Ir (Fm-3m), randomly placed As atoms on Ir sites, 12.0 per 100 lattice sites; DFT (PBEsol); typical dNN(As–As) 3.02 Å; typical dNN(As→Ir) 2.56 Å; typical dNN(Ir–Ir) 2.68 Å